DFT results

Task: estimate the r2SCAN result for an O atom (bonded to 4 In; 3.89 Å from the defect) at an O vacancy holding one H (charge -1; as H on metal; the missing O was bonded to 2 In and 1 Ga; nearest metals In at 1.9 Å, In at 2.0 Å, Ga at 2.8 Å, In at 3.4 Å and In at 3.4 Å) in amorphous In-Ga oxide (In:Ga = 2:1) (remark: such values missed their lab check; a learned potential made the glass; it may ionize in a larger cell; metals trap two of the electrons, and in HSE06 such forms are almost never as stable as charge +1; includes a lasting rearrangement of the glass).
Answer: quadrupole coupling C_Q of ¹⁷O -1.93 MHz and field-gradient asymmetry η 0.33

Task: estimate the r2SCAN result for PtAl2 (platinum dialuminide) [Fm-3m] (fluorite, sheared on the (111) plane in the [-1-12] direction, all other stresses relaxed to zero).
Answer: shear modulus (at small strain) 40 GPa